Calculated properties

With r2SCAN, we obtain for tetragonal RbNa₂MnO₄ (I-4) (in the RbNa₂ReO₄ lattice) a mean electron effective mass of 2.27 m_e.
Calculations on Bi2Sb2Te3S3 (Pm) with r2SCAN+rVV10 (remark: doubtful: the gap is so narrow that the bands may be inverted) yield a mean electron effective mass of 0.16 m_e.
With HSE06, we obtain for monoclinic BaCF (C2/m) (+4.5% shear, axes [100] and [010]) a mean electron effective mass of 0.86 m_e.
With r2SCAN, we obtain for triclinic CaMgMo₂N₆ (P1) (+1% isotropic strain within the (010) plane) a mean electron effective mass of 0.83 m_e.
With r2SCAN+D3(BJ), we obtain for triclinic C₁₁H₈BrN₃O (P-1) (pressurized to 1 GPa) (remark: doubtful) a mean electron effective mass of 2.68 m_e.
With PBEsol, we obtain for cubic KTaO₃ (Pm-3m) (+2% isotropic strain within the (110) plane) a mean electron effective mass of 0.41 m_e. Measurements on unstrained KTaO3 (perovskite, Pm-3m) find an electron mass of 0.8 m_e (density-of-states, Seebeck coefficient).
With PBEsol, we obtain for tetragonal AgZnNbO₄ (I-4) (+1.5% isotropic strain within the (001) plane) a mean electron effective mass of 0.61 m_e.
Calculations on monoclinic Sc₄S₂TeSeCl₄ (Cm) with LDA (remark: doubtful) yield a mean electron effective mass of 1.11 m_e.